Simulation summary

a normal Ge–Ge bond carrying an added N atom close to the Ge(001)/GeO₂ interface (1.1 Å deep in Ge, measured from interface 1) was studied in HISS (remark: one site in one model; shallow levels aren't counted; the defect moves or rebonds away from this site; a nearby site is lower; a lower state of another sort isn't counted; includes a wider rearrangement of the stack), where its stable charge state q for E_F = E_V (Ge) equals 1 e and its stable defect charge at the n-type limit of the Ge gap (E_F = E_CBM) equals -1 e.